Calculated properties

| formula | system | functional | remark | result |
|---|---|---|---|---|
| amorphous HfO2 with 6.7 OH per 100 Å² of surface | reaction [C4H10O3P]* + Ru(tmm)(CO)3 → [C4H10O3P]Ru(tmm)(CO)2* + CO (Ru(tmm)(CO)3 = tricarbonyl(trimethylenemethane)ruthenium) at a full inhibitor layer of butylphosphonic acid (bound by BuPO3H2 + OH* → PC4H10O3* + H2O; 3.3 per nm²), less one molecule per cell,, 1.19 nm² surface unit cell, gas-phase pressure of 10 Pa | transition-state theory on rev-vdW-DF2//r2SCAN+rVV10 | not checked against measurements; one patch of a glass that a learned potential made; the separated products may be too high; with estimated vibrations | E_a,des of the gaseous product at 250 °C (Arrhenius) 0.09 eV; log10[k_des(product) (s⁻¹)] at 250 °C 13.0 |
| methylated amorphous SiO2 (a model of SiOCH), with 2.8 Si-CH3 and 1.4 OH per nm² | reaction [C4H10O3Si]H* + Ru(EtCp)2 → [C4H10O3Si]Ru(EtCp)* + EtCpH (Ru(EtCp)2 = bis(ethylcyclopentadienyl)ruthenium) at a full inhibitor layer of butyltrihydroxysilane (bound by Si(nBu)(OH)3 → SiC4H11O3* + H*; 2.8 per nm²), less one molecule per cell,, 1.45 nm² cell, gas at 10 Pa | transition-state theory on r2SCAN+rVV10 | not checked against measurements; one patch of a glass that a learned potential made; the separated products may be too high; the slab may have a lower form; with estimated vibrations | E_a,des of the gaseous product at 250 °C (Arrhenius) 1.24 eV; lg(A/s⁻¹), desorption of the gaseous product, T = 250 °C 19.2; log10[k_des(product) (s⁻¹)] at 250 °C 7.3 |